Computed values

LDA run on rhombohedral In2PAs (11-20) surface [R-3m, No. 166], film 9.8 angstroms in thickness finished: electron work function = 4.71 eV
PBEsol run on hcp Li (0001) surface, film 10.2 angstroms in thickness finished: average DOS within approximately ±0.2 eV of the Fermi level = 0.521 states/eV per atom
r²SCAN run on VCrO4-III finished: theoretical highest occupied to lowest unoccupied eigenvalue gap = 1.423 eV
PBE0@PBE run on rhombohedral Sb2Se2Te [R3m, No. 160], nanosheet, 2L finished: theoretical energy band gap = 1.03 eV
optB88-vdW run on hexagonal ReHfSi (10-10) surface [P-62m, No. 189], film 12.0 angstroms in thickness finished: average DOS within approximately ±0.2 eV of the Fermi level = 0.478 states/eV per atom
PBE run on orthorhombic MoW3O12 [Pmm2, No. 25], H_i^{0}, supercell size: 32 atoms finished: net μ_spin per cell = 1 Bohr magnetons
PBE+D3(BJ) run on rhombohedral In2SeS [R3m, No. 160], nanosheet, 2L (remark: doubtful) finished: electron affinity (EA) = 4.85 eV
HSE06@PBE run on NaLaOSe [R3m], (11-20) surface, 6.0 Å film finished: theoretical minimum direct band gap = 2.644 eV